Within HSE06 hybrid DFT, Na3AgI3Br in Pm-3m, no. 221 is found to have a theoretical direct gap E_g,dir of 3.076 eV, an orientationally averaged effective hole mass (harmonic average) of 0.473 m0, a polycrystalline shear modulus in the Voigt-Reuss-Hill approximation of 9.88 GPa, a Young's modulus (Voigt–Reuss–Hill average) of 25.59 GPa, an elastic constant C11 of 37.31 GPa and an elastic constant C12 of 12.59 GPa.
Within HSE06 hybrid DFT, BaTeI in Immm is found to have a theoretical direct gap E_g,dir of 1.927 eV.
Ge3Si11 in R3m, no. 160 (+0.8% strain applied along the [1-100] axis) was studied in HSE06 hybrid DFT, where its theoretical direct gap E_g,dir equals 1.851 eV, its strain-induced change in total energy equals 0.689 meV atom⁻¹ and its uniaxial stress σ (positive in tension) equals 1.337 GPa.
Within DFT-LDA, O3-NaScO2 in R-3m is found to have a theoretical direct gap E_g,dir of 4.722 eV.